Simulation summary

Compound	Space group	Case	Method	D(E) averaged from about 0.4 eV below to about 0.4 eV above EF [states/eV per atom]
Ti5TaIr2	P-4m2	neutral Ti on the Ta site (Ti(Ta)), cell size N_atoms = 32	DFT-HSE06	0.799